| crystal | system | functional | remark | substrate kinetic energy E$_{k}$ at 344.4 fs [eV] | substrate kinetic energy E$_{k}$ at 386.4 fs [eV] | substrate kinetic energy E$_{k}$ at 596.4 fs [eV] |
|---|---|---|---|---|---|---|
| Cl-passivated 2×1 Si(100) surface with each dimer atom capped by a single Cl | one impact of a neutral 50 eV Ar atom, incident at 55° from the normal, on a line that passes 0.91 Å from Cl 1.9 Å above the top and 1.65 Å from Si 1.2 Å below the top, slab at 0 K, depths below the host's highest atom, negative above it | r2SCAN molecular dynamics | one trajectory, not a mean | 13.32 | 14.79 | 7.86 |